BEEF-vdW predicts that a Te$_{Se}$ center (site 1 of 3) in Sc$_{6}$SbSe$_{5}$ (#12) (substituted fraction x = 1/20) (remark: doubtful: it includes the strain energy of another functional's geometry) has a substitution energy E$_{sub}$ of 1.12 eV.
r2SCAN predicts that a neutral V$_{Na}$ center (site 1 of 2) in Na$_{2}$AgSbCl$_{6}$ (#146) (supercell size: 40 atoms) has an average outward breathing displacement of the defect's nearest neighbours of 0.086 Å and a max. displacement of host atoms of 0.170 Å.
PBEsol predicts that Zn$_{5}$CdS$_{2}$SeTe$_{3}$ (#8) has an effective mass of electrons of 0.10 m_e.
r2SCAN gives a neutral V$_{Cs}$ center in CsAuCdSe$_{2}$ (#12) (30-atom supercell, referenced to the pure elements) a ΔE$_{f}$ of 3.58 eV.